Simulation summary

Au4Sn2GeBi (space group I4/mmm); r2SCAN meta-GGA; mean atoms-in-molecules (AIM) charge on Au -0.66 e; mean atoms-in-molecules (AIM) charge on Sn 0.77 e; mean atoms-in-molecules (AIM) charge on Ge 0.48 e; mean atoms-in-molecules (AIM) charge on Bi 0.63 e